Simulation summary

| Crystal | Symmetry | Functional | Remark | ΔH$_{mix}$ relative to PdAl (Pm$\bar{3}$m) and PdGa (Pm$\bar{3}$m) [meV per atom] |
|---|---|---|---|---|
| Pd2AlGa | P4/mmm | HSE06 | doubtful | 2.963 |